Simulation summary

r2SCAN gives In2TaNbO8 (space group P2, #3) a hole effective mass (harmonic mean over directions) of 2.003 m₀, a Hill-averaged shear modulus GH of 72.47 GPa, an E_Hill of 192.5 GPa, an enthalpy of mixing ΔH_mix from the P2/c end members InTaO4 and InNbO4 of -0.038 meV/atom, a Voigt-Reuss-Hill Poisson ratio ν_VRH of 0.328 and a longitudinal sound speed in the polycrystalline material of 6.270 km s⁻¹.
PET-OMat-S (machine-learned potential) predicts that a neutral N vacancy (VN) (site 1 of 2) in Ti4N3 (space group I4/mmm, #139) (35-atom cell, Ti-rich) has an E_f of 0.04 eV.
rVV10 predicts that Hf6InGaN (space group P3m1, #156) has a cell volume per atom of 19.3 Å3/atom.
LDA gives Cd substituting for Ga (next to 3 As and 1 P) in Ga3AlPAs3 (space group Pmm2) (1 in 12) (remark: doubtful: it includes the strain energy of another functional's geometry) a substitution energy of 1.19 eV.
BEEF-vdW predicts that Hf2CuGa2 (space group P4/mbm, #127) (remark: doubtful: it includes the strain energy of another functional's geometry) has a formation energy from the elements of -0.35 eV/atom.
r2SCAN predicts that Mg2Cd2SeTe3 (space group Amm2, #38) has an average nearest-neighbor distance around Mg (CN = 4) of 2.742 Å.
PET-MAD-S 1.6 (machine-learned potential) gives InGa4AsSb4 (space group Imm2, #44) a formation energy from the elements of -0.27 eV/atom.
r2SCAN+rVV10 predicts that Mn at the Fe position (MnFe) (site 2 of 2) in LiFeO3 (space group P1, #1) (1 in 6) (remark: not the ground state) has a total spin magnetic moment of the cell of 17 μ_B and a largest on-site spin moment of 2.360 μ_B.